Compound	Space group	System	Theory	Remark	Result
Fe3CoNi	#99	(110) facet, slab thickness = 5.2 Å	vdW-DF-C09	doubtful: it includes the strain energy of another functional's geometry	surface energy σ 3.19 J m⁻²
PtCoNi2Si2	#99	-	PBEsol	-	second-order elastic constant C33 393.1 GPa; second-order elastic constant C44 68.24 GPa; isotropic Poisson ratio (VRH) 0.361; longitudinal sound speed in the polycrystalline material 5.664 km s⁻¹; aggregate shear-wave velocity VS 2.639 km s⁻¹; ΘD (elastic) 388.8 K
Au6GeBi2	#164	(0001) facet, slab thickness = 5.8 Å	r2SCAN	doubtful: it includes the strain energy of another functional's geometry	surface energy σ 0.57 J m⁻²
HfZrPd2Cu2In2	#115	-	PBEsol	-	volume per atom 16.6 A^3/atom
InAl4As3Sb2	#44	(100) facet, slab thickness = 8.4 Å	PBEsol	-	surface energy σ 0.65 J m⁻²
FeCo2Pt	#119	(100) facet, slab thickness = 5.4 Å	BEEF-vdW	doubtful: it includes the strain energy of another functional's geometry	surface energy σ 2.28 J m⁻²
SrZn3Ga	#107	neutral V_Zn center (4-fold site), 25-atom supercell	HSE06	-	density of states within about 0.4 eV of the Fermi energy 0.390 states/eV per atom
Hf5Ge3	P63/mcm	Nb substituting for Hf (8-fold site), 1 in 20	r2SCAN	-	substitutional energy -0.04 eV
Zr5Co2Ga	I4/mcm	Li substituting for Ga, 1 in 4	r2SCAN	-	lattice parameter along the a axis 7.252 Å; length of lattice vector c 11.47 Å; average distance from the dopant site to its 10 nearest neighbors 3.031 Å; change in cell volume per atom 0.304 %
B2 CoGa	Pm-3m	Ca substituting for Ga, 25% Ca	optB88-vdW	-	density of states within about 0.4 eV of the Fermi energy 0.599 states/eV per atom
M-type LuTaO4	#15	P_O center (3-fold site), 1 of 16 replaced	LDA	-	net spin magnetization integrated over the cell 1 μB; largest on-site spin moment 0.276 μB
Mo2AsS2	P21/m	-	PET-OMAD-S (machine-learned potential)	-	Hill-averaged shear modulus GH 57.75 GPa; modulus of elasticity (Hill average) 146.3 GPa; isotropic Poisson ratio (VRH) 0.267; longitudinal sound speed in the polycrystalline material 5.241 km s⁻¹; aggregate shear-wave velocity VS 2.954 km s⁻¹; ΘD (elastic) 383.5 K
Mg7NiO8	#123	-	r2SCAN	-	lattice parameter along the a axis 4.201 Å; length of lattice vector c 8.395 Å
LiTaCoAl	#216	(110) facet, slab thickness = 12.5 Å	HSE06	doubtful: it includes the strain energy of another functional's geometry	surface energy σ 2.44 J m⁻²
Li2Ba2PSb	#187	-	HSE06	-	computed smallest direct gap 1.385 eV
SrMg4La	#216	-	r2SCAN	-	lattice parameter along the a axis 8.939 Å
VNbO4	#13	(001) facet, slab thickness = 5.0 Å	v2-sregTM	-	computed bandgap energy 0.29 eV
Al6AsN5	#157	-	HSE06	doubtful: it includes the strain energy of another functional's geometry	AlN–AlAs mixing energy (P63mc endmembers as reference) 178.8 meV/atom
La2Zr2O7 pyrochlore	-	Zn_Zr center, 1 of 8 replaced	r2SCAN	-	net spin magnetization integrated over the cell 2 μB; largest on-site spin moment 0.272 μB
Ga5N2P3	Imm2	(100) surface, 7.1 Å film	r2SCAN	-	computed bandgap energy 1.82 eV
Mo2Sb3	#12	-	LDA	-	density of states within about 0.2 eV of the Fermi energy 0.438 states/eV per atom
Nb2V3Al	#194	(10-10) facet, slab thickness = 12.7 Å	r2SCAN	-	work function φ 4.05 eV
Pd2Al	#62	Cd_Al center, 1 of 8 replaced	PBEsol	-	lattice parameter along the a axis 5.403 Å; lattice parameter b 4.087 Å; length of lattice vector c 7.818 Å; average distance from the dopant site to its 10 nearest neighbors 2.734 Å; change in cell volume per atom 1.743 %
Ti3MoSi4	#47	-	TM	-	density of states within about 0.4 eV of the Fermi energy 0.607 states/eV per atom
Hf5NbFe4	#123	-	HSE06	doubtful	density of states within about 0.2 eV of the Fermi energy 0.267 states/eV per atom
Ca2Ag	#139	(100) facet, slab thickness = 3.7 Å	PBEsol	doubtful	density of states within about 0.2 eV of the Fermi energy 0.614 states/eV per atom
La3Pt2Ge4	#12	(010) facet, slab thickness = 6.5 Å	HSE12s	-	computed bandgap energy 0.00 eV
TiSnSe4	#164	Sb_Sn center, 1 of 6 replaced	r2SCAN+D3(BJ)+SOC	-	substitutional energy 0.91 eV
InAl3AsSb3	#6	neutral V_Sb center (next to 2 Al and 2 In), 32-atom supercell	r2SCAN	doubtful	net spin magnetization integrated over the cell 0.167 μB; largest on-site spin moment 0.020 μB
Ba5V5O14	#164	C_O center (2-fold site), 1 of 14 replaced	r2SCAN	-	lattice parameter along the a axis 5.772 Å; length of lattice vector c 12.09 Å; d_avg (doped site to nearest atom) 1.692 Å; change in cell volume per atom 0.458 %
In5GaSb6	#1	Sn_In center (site 2 of 3), 1 of 15 replaced	optB88-vdW	doubtful: it includes the strain energy of another functional's geometry	substitutional energy 0.53 eV
V2CrS6	#12	free-standing 2D crystal, 1L	r2SCAN+D3(BJ)	-	magnetic moment 0.46 μ_B/atom